DFT results

Formula	Method	Remark	Minimum energy thermochemically required for the reaction at 0 K [eV]
reaction PO(OH)2(g) + e⁻ → P(OH)2⁻(g, weakly bound fragment complex) + O(g)	CCSD(T)//ωB97X-D3(BJ)	not checked against measurements; a ground state's spin is unsure	4.70
the gas-phase ion-pair formation e⁻ + Mo(OH) → Mo⁺ + OH⁻ + e⁻	PBE0-D3(BJ)//ωB97X-D3(BJ)	not checked against measurements	9.09
gas-phase dissociative ionization e⁻ + RhCp(CO)(PMe3) → RhCp(PMe3)⁺ + CO + 2 e⁻	r2SCAN-D4//ωB97X-D3(BJ)	not checked against measurements	8.49
SnHI2 + H⁺ + 2e⁻ channel in the electron ionization of gas-phase SnH2I2	PBE0-D3(BJ)//ωB97X-D3(BJ)	not checked against measurements	16.39